With SevenNet-l3i5 (machine-learned potential), we obtain for a sheet of MoS2 (+0.8% uniaxial strain in its plane, at right angles to a shortest lattice vector) a lowest optical phonon at the zone centre (negative if imaginary) of 244.7 cm⁻¹.
With DFT-PBEsol, we obtain for cubic cesium hexafluorosilicate (space group Fm-3m, no. 225) (P = 5 GPa) a lowest optical phonon at the zone centre (negative if imaginary) of 89.40 cm⁻¹, a mean electronic relative permittivity of 2.250, a long-wavelength refractive index (mean over directions) of 1.500 and a birefringence (extraordinary less ordinary index) of 0.000. When Cs2SiF6 (cubic, Fm-3m) at ambient pressure is measured, the refractive index is 1.391 (at 589 nm).